Q: What does r2SCAN meta-GGA give for Ba3SrO4 (space group Pm-3m)?
A: The calculated band gap is 2.5 eV.

Task: estimate the VASP (PBEsol with hybrid band edges) result for SnO with 10^17.5 lithium dopant atoms per cubic centimetre, synthesized at 400 °C with the anion share set to 1.
Answer: log₁₀ of the valence-band hole concentration in cm⁻³ 17.48, acceptor energy level 0.0606 eV and dopant supersaturation -0.159 eV